First-principles data

Formula; Symmetry; Method; Plasma frequency [eV]; Rms Fermi velocity [×10⁵ m/s]; Resistivity times mean free path [×10⁻¹⁶ Ω m²]; Lowest plasma frequency [eV]; Highest plasma frequency [eV]; Resistivity times mean free path along best axis [×10⁻¹⁶ Ω m²]
La2MgSn; P4/mmm; DFT (r2SCAN); 2.94; 4.13; 24.8; 2.67; 3.06; 22.7
tetragonal Ga2ZnIrBa; P4/mmm, no. 123; DFT (r2SCAN); 2.88; 3.41; 21.9; 2.83; 2.90; 21.0
hexagonal GaRuSc; P-62m, no. 189; DFT (r2SCAN); 2.42; 2.63; 24.6; 1.99; 3.10; 14.8
tetragonal BiAg4Pd3; I4/mmm, no. 139; DFT (r2SCAN); 5.16; 7.17; 14.1; 4.68; 5.39; 13.3
tetragonal CuAg2SiTe4; I-4, no. 82; r2SCAN+rVV10; 2.57; 2.96; 25.6; 2.52; 2.60; 24.1
orthorhombic Ga3Ba3Ge2; Cmcm, no. 63; DFT (r2SCAN); 2.12; 4.49; 51.4; 1.02; 3.14; 24.7
Sc5MgIr4; P4/mmm; DFT (r2SCAN); 3.24; 4.40; 22.7; 3.18; 3.36; 22.7
YSe; P63/mmc; DFT (r2SCAN); 2.68; 4.74; 36.1; 2.02; 2.95; 32.1
orthorhombic zirconium; Ibam, no. 72; DFT (r2SCAN); 3.09; 2.84; 15.5; 2.60; 3.45; 13.2
YbMgGa4; P-6m2; DFT (r2SCAN); 3.10; 5.53; 30.7; 2.17; 3.48; 25.1
rhombohedral tetratin triphosphide; R-3m, no. 166; DFT (r2SCAN); 4.65; 8.58; 20.7; 3.60; 5.10; 17.7
monoclinic TiU2K2Se6; C2/m, no. 12; r2SCAN+rVV10; 1.02; 2.33; 120; 0.09; 1.31; 73.3